- wurtzite AlN in P63mc, Hf on Al's site, charge -1, spin 1, about Cs symmetry, nucleus: Al with 4 N at 1.81 to 1.90 Å, 3.24 Å from the atom with the most spin, mean of 2 alike: HSE06 hybrid DFT (remark: the ground state is unsure; the isotropic part lacks core polarization) aluminum-27 A-tensor principal value closest to zero 36.3 MHz, intermediate-magnitude principal value of the ²⁷Al hyperfine tensor 36.6 MHz, principal ²⁷Al hyperfine coupling of largest magnitude 41.4 MHz
- α-Al<sub>2</sub>O<sub>3</sub> in R-3c, carbon dopant on an aluminum site paired with a zirconium dopant on an aluminum site, charge +1, spin 1/2, about C3 symmetry, nucleus: Al with 6 O at 1.82 to 2.14 Å, 3.19 Å from the atom with the most spin, mean of 3 alike: HSE06 hybrid DFT (remark: this charge is never the stable one; the isotropic part lacks core polarization) aluminum-27 A-tensor principal value closest to zero 10.4 MHz, intermediate-magnitude principal value of the ²⁷Al hyperfine tensor 10.6 MHz, principal ²⁷Al hyperfine coupling of largest magnitude 14.5 MHz